Computed values

- rhombohedral LaAlO3, O-site N paired with a La vacancy defect, charge state +2: DFT-r2SCAN Bader charge of O (one atom 1.9 Å from the defect's centre) -0.86 e, Bader charge of O (one atom 2.3 Å from the defect's centre) -0.84 e, Bader charge of O (mean over 2 atoms 2.5 Å from the defect's centre) -1.56 e, Bader charge of O (one atom 2.8 Å from the defect's centre) -1.56 e, Bader charge of Al (one atom 2.8 Å from the defect's centre) 2.48 e, Bader charge of Al (one atom 3.0 Å from the defect's centre) 2.48 e
- intermediate in the aqueous oxidation of the Si-H bond of SiH2(OH)-H by HO2⁻, 3 further explicit waters, etchant at 1 mol/L, multistep oxidation; at this point: adduct: ωB97M-V/SMD//B3LYP-D4 Si-H Wiberg bond order (bond to the leaving group) 0.86, intrinsic atomic orbital charge on the central Si 1.01 e, intrinsic atomic orbital charge on the leaving H -0.22 e
- CH2CH2I on the (110) surface of molybdenum precovered with 5.3 iodine atoms per nm², surface cell area 1.12 nm²: RPBE//rev-vdW-DF2 (remark: the same calculation in rev-vdW-DF2 missed its lab check on clean surfaces; the layer rearranges into a higher form than its reference, and a lower one may exist) formation energy (against CH4(g), HI(g) and H2(g)) 2.89 eV
- amorphous indium gallium zinc oxide with an atomic ratio of In:Ga:Zn = 1:3:6, Zn atom (bonded to 4 O; 2.53 Å from the defect) at an O vacancy holding two H (charge +2; as one H on metal and a hydroxyl; the missing O was bonded to 2 Ga and 1 Zn; nearest metals Ga at 1.8 Å, Ga at 1.9 Å, Zn at 2.6 Å, Zn at 3.2 Å and Ga at 3.4 Å): HSE06 on r2SCAN geometries (remark: such values missed their lab check; a learned potential made the glass; the sign means little, as η is near 1) quadrupole coupling C_Q of ⁶⁷Zn -31.4 MHz
- 5-atom Mg cluster on Ru(0001) covered by a full monolayer of H in fcc hollow sites, no chemical reaction with the support: RPBE (remark: the same calculation in r2SCAN+rVV10 missed its lab check) energy of the heaped or upright form less the flat-lying form 0.38 eV
- gas-phase ligand exchange Ir(Me-amd)(CO)2 + SiH3N(CH3)2 → Ir(N(CH3)2)(CO)2 + SiH3N(C(CH3)(NCH3))(CH3), Me-amd: N,N'-dimethylacetamidinate: PW6B95-D3(BJ)//ωB97X-D3(BJ) (remark: not checked against measurements; a far lower saddle may exist) transition-state enthalpy at 298 K (relative to the separated reactants, singlet path, step 1 of 2) 32.3 kJ/mol
- the gas-phase dissociative ionization e⁻ + SbMe2(NEtMe) → SbMe2 + NEtMe⁺ (rearranged) + 2 e⁻: CCSD(T)//ωB97X-D3(BJ) (remark: not checked against measurements) thermochemical threshold energy at 0 K 7.50 eV
- F-terminated amorphous SiO2 (4.1 F nm⁻²), surface Si atom (bonded to 4 O, and to N of the adsorbate; 1.2 Å below the adsorbate-free surface's top heavy atom) beside intact adsorbed Hf(NEt2)4, adsorbate coverage of 0.69 per nm²: HSE06 ΔSCF on r2SCAN+rVV10 geometries (remark: its lab check passed, but had no case like this; one small patch, and a learned potential made the glass; the surface is metastable, as it has a lower form) core-level Si 2p3/2 binding energy (from the vacuum level of the adsorbate-free surface, calibrated to one measured line) 109.12 eV, core-level Si 2p3/2 binding-energy shift (relative to the substrate's own line) -0.45 eV
- gas-phase dissociation TiCl3(dmp) → TiCl2(dmp) + Cl, dmp: 3-dimethylaminopropyl: PBE0-D3(BJ)//ωB97X-D3(BJ) (remark: not checked against measurements) bond dissociation energy at 0 K 3.56 eV
- hexagonal GaN, Ga-site Mn paired with Ga-site Si, ground-state configuration in each charge state: DFT-HSE06 (remark: the pair may not be bound; not checked against measurements) lowest principal value of the elastic dipole (positive if it expands the crystal) (charge +2, Fermi level at the valence band top) -11.7 eV, middle principal value of the elastic dipole (positive if it expands the crystal) (charge +2, Fermi level at the valence band top) -5.9 eV, highest principal value of the elastic dipole (positive if it expands the crystal) (charge +2, Fermi level at the valence band top) 0.7 eV
- beta-Ga2O3, Ga-site Ca paired with an O vacancy defect, charge +2, spin 1/2, on the Ga site with 4 O at a mean 1.84 Å and the O site with 3 Ga at a mean 1.91 Å, about C1 symmetry, nucleus: Ga with 4 O at 1.81 to 1.90 Å, 1.9 Å from the atom with the most spin: DD-PBE0 on HSE06 geometries quadrupole coupling eQVzz/h of ⁶⁹Ga 31.7 MHz, net spin on the atom (in its Voronoi cell) -0.007 electrons
- Ni (Fm-3m, No. 225), vacancy-trapped sulfur, FM, S with 12 Ni neighbors, vacancy formation energy included, S chemical potential from H2S/H2: r2SCAN on rescaled RPBE geometries (remark: not checked against measurements; this functional tends to overestimate metals' moments) solution energy (without zero-point energy) 0.82 eV, solution energy (with zero-point energy from RPBE) 0.70 eV
- a-InGaZnO4 model prepared by cooling at 270 K/ps, In atom (bonded to 5 O; to 6 O without the defect; 3.49 Å from the defect) at an O vacancy with one H 4.6 Å away (charge +1; as H on metal; the missing O was bonded to 1 In and 3 Zn; the metals nearest to the vacant site are Zn at 1.9 Å, Zn at 2.3 Å, In at 2.6 Å, Zn at 2.9 Å and Ga at 3.2 Å): DFT-r2SCAN (remark: not checked against measurements; a learned potential made the glass; includes a lasting rearrangement of the glass; without the cell's charged background, about 0.2 eV higher per unit of positive charge; with the core hole its sign may differ) initial-state In 1s binding-energy shift (relative to its element's mean in the defect-free film) -0.28 eV, initial-state In 1s binding-energy shift (relative to the same atom without the defect) -0.39 eV
- 4H-SiC, antisite Si on the C sublattice paired with interstitial F, h configuration on the C sublattice, M(q = 0) = 1 μ_B, M(q = -1) = 0 μ_B: HISS + one-dimensional multiphonon theory with HSE06 coupling (remark: one charge is never the lowest (negative U); from an extrapolated curve; other routes probably dominate; such values missed their lab check badly, and real capture can be far faster) direct multiphonon capture cross-section at 300 K (hole capture at charge -1) 3.2e-15 cm²
- monoclinic HfO2, Hf-site Zr paired with an O vacancy defect, charge -1, spin 1/2, on the O site with 4 Hf at a mean 2.20 Å, about C1 symmetry, nucleus: Hf with 7 O at 2.04 to 2.25 Å, 5.74 Å from the atom with the most spin: DFT-HSE06 (remark: hardly checked against measurements for such a metal; the orbital term is left out, and may be large; the isotropic part lacks core polarization) isotropic ¹⁷⁷Hf hyperfine coupling a 16.2 MHz, axial ¹⁷⁷Hf hyperfine coupling b (A∥ = a + 2b) -0.36 MHz
- Si(100)-(2×1):H,NH2 with one of each on every dimer and all NH2 along the same edge of the row, Si atom (in H2ISi; bonded to 2 H and I, and to N of the surface) of reacted SiH2I2 (split into H2ISi (on N) and I (with no bond to the surface)), adsorbate coverage of 0.85 per nm²: r2SCAN+rVV10 (remark: other products may be lower) bond length Si-H 1.47 Å, bond length Si-I 2.45 Å, bond length Si-N (to the surface) 1.81 Å, height above the adsorbate-free surface's top heavy atom 1.5 Å
- aqueous conversion of [Hg(C2HO4)(H2O)5]⁺ (octahedral, singlet, ligand bound by 1 carboxyl O, protonated at carboxyl O) to [Hg(C2HO4)(H2O)3]⁺ (trigonal bipyramidal, singlet, ligand bound by 2 carboxyl O, protonated at carboxyl O), balanced by liquid water; ligand, in any protonation state: oxalate: ωB97M-V/SMD//B3LYP-D4 with no outer waters (remark: not checked against measurements) standard Gibbs energy change at 25 °C -1.3 kJ/mol
- α-PdCl2(110) slab, reaction Pd* + NMe3(g) → Pd(NMe3)* at a top Pd atom (originally bonded to 4 Cl), 1.55 nm² surface cell: HSE06-D3(BJ)//r2SCAN+rVV10 (remark: not checked against measurements; a state may be metastable) reaction energy of the ligand's uptake -0.35 eV
- N_O-H complex near the a-SiO2/a-InGaZnO4 interface, in the amorphous SiO2, 1.3 Å away from interface 1: HISS (remark: one site in one model; the passivant doesn't stay bonded at the defect; the same calculation in HSE06 missed its lab check) transition level above valence band of amorphous InGaZnO4 (+1/0) 0.99 eV
- bond-breaking step Si2H6* → SiH3SiH2* + H* on chlorine-precovered rhodium (211), 5.6 Cl nm⁻², surface cell area 1.07 nm²: harmonic transition-state theory on RPBE//rev-vdW-DF2 (remark: a bond is so stretched that an adsorbate may be little more than its pieces; an adsorbed state may be short-lived; the saddle has no imaginary mode on a rigid slab; the saddle is mainly another motion than the bond's breaking) log10 of the backward rate constant in s⁻¹ (300 °C, per site at unit coverages) 1.6
- amorphous In-Ga-Zn oxide (In:Ga:Zn = 3:2:1), O atom (neighbours Ga at 1.85 Å (which has 4 O), In at 2.15 Å (5 O), In at 2.28 Å (6 O)), defect-free, quenched sample 6, 1 eV broadening, energy scale calibrated to ZnO's measured peak: r2SCAN with half a core hole (remark: not checked against measurements; a learned potential made the glass) peak cross-section of the O K-edge absorption (1st of 2 peaks) 1.09 Mb, peak cross-section of the O K-edge absorption (2nd of 2 peaks) 1.08 Mb
- acetylacetone (enol) adsorbed on bare tetragonal SrTiO3(001), SrO-ended, adsorbed as the whole molecule, 0.83 per square nanometre: rev-vdW-DF2//r2SCAN+rVV10 (remark: the real surface's reconstruction is left out; at best metastable, as a reacted form is lower in r2SCAN+rVV10; a bond of the surface opens) adsorption energy (negative if bound) -1.65 eV
- bare TiN(100), one impact of a neutral 5 eV Cl atom, incident along the normal, aimed at a point 0.1 Å from the highest Ti atom, on a line that passes 0.10 Å from Ti 0.2 Å below the top and 0.10 Å from N 2.2 Å below the top, slab at 0 K: r2SCAN molecular dynamics (remark: not checked against measurements; one trajectory, not a mean) relaxed depth of the Cl that stays (below the host's highest atom, negative above it) -2.4 Å, number of the slab's bonds left broken (between the atoms that remain, after relaxing) 0.00
- γ-InSe, interstitial Li: DD-RSH-CAM (remark: a lower state may be missing; this method missed its lab check) highest stable charge 1 e, lowest stable charge 0.00 e